Calculated properties

BaSrCaWO6 [Cm], (100) surface by r²SCAN+rVV10 → surface energy 1.23 J/m2
rhombohedral ScY3O6 (11-20) surface [R3] by r²SCAN+rVV10 → surface energy 1.61 J/m2
monoclinic Sn2Ti5 (001) surface [C2/m] by r2SCAN meta-GGA → surface energy 1.63 J/m2
beta-Mn-type Al2W3C (310) surface by r2SCAN meta-GGA → surface energy 2.39 J/m2
hexagonal Zn3Ag2Sm (20-21) surface [P6/mmm] by r2SCAN meta-GGA → surface energy 1.20 J/m2
orthorhombic holmium nickelate (201) surface by r2SCAN meta-GGA → surface energy 1.60 J/m2
PrGeSi [Imma], (015) surface by r2SCAN meta-GGA → surface energy 0.56 J/m2
tetragonal Al8Cu4Ca (110) surface [I4/mmm] by r2SCAN meta-GGA → surface energy 1.29 J/m2
monoclinic Ni6FeZr2 (110) surface [C2/m] by r2SCAN meta-GGA → surface energy 2.38 J/m2
tetragonal CoTa2 (332) surface [I4/mcm], without spin polarization by r2SCAN meta-GGA → surface energy 2.92 J/m2
BaPd2S4 [P21/m], (100) surface by r2SCAN meta-GGA → surface energy 0.70 J/m2
tetragonal GaCu2BS4 (110) surface [I-4] by r²SCAN+rVV10 → surface energy 0.66 J/m2
triclinic ZnCu2GeTe2S2 (011) surface [P1] by r2SCAN meta-GGA → surface energy 0.46 J/m2
Cd2Sb2AsCl [C2/c], (111) surface by r²SCAN+rVV10 (remark: may be polar) → surface energy 0.55 J/m2
monoclinic NbZrO4 (001) surface [C2/m] by r²SCAN+rVV10 → surface energy 1.02 J/m2
trigonal Zr2ScN3 (10-13) surface [P-3m1] by r2SCAN meta-GGA → surface energy 1.97 J/m2
monoclinic ordered AgGaSe0.5S1.5 (11-1) surface [C2] by r²SCAN+rVV10 → surface energy 0.56 J/m2
orthorhombic Ta2Ba5O10 (001) surface [Cmc2_1] by r2SCAN meta-GGA (remark: may be polar) → surface energy 1.23 J/m2
Hg4SeS3 [P-43m], (100) surface by r²SCAN+rVV10 → surface energy 0.29 J/m2
orthorhombic Cu2AgSbS4 (120) surface [Pmn2_1] by r2SCAN meta-GGA → surface energy 0.31 J/m2
tetragonal SrK2P4O12 (101) surface [I-4] by r2SCAN meta-GGA (remark: may be polar) → surface energy 0.49 J/m2
orthorhombic ZnSrBaP2 (130) surface [Cmc2_1] by r²SCAN+rVV10 → surface energy 0.79 J/m2
orthorhombic In5Ag6Ca3 (123) surface [Immm] by r2SCAN meta-GGA → surface energy 0.80 J/m2
Ni3In [Pm-3m], (221) surface by r2SCAN meta-GGA → surface energy 1.64 J/m2